DFT results

Task: estimate the a test of r²SCAN+U's magnetic order (no splitting calculated) result for the chromium oxide Cr3O5 (space group C2/c, monoclinic).
Answer: mean altermagnetic splitting in HSE06 0.000 eV